First-principles data

WRh3 (20-21) (space group P63/mmc) by r2SCAN -> γ_surf 2.82 J m-2
BaSrMgP2 (130) (space group Cmc21) by r²SCAN+rVV10 -> γ_surf 0.73 J m-2
Hf4Zr3N8 (20-1) (space group C2/m) by r2SCAN -> γ_surf 1.53 J m-2
Rh3Te2 (021) (space group Cmcm) by r²SCAN+rVV10 -> γ_surf 1.19 J m-2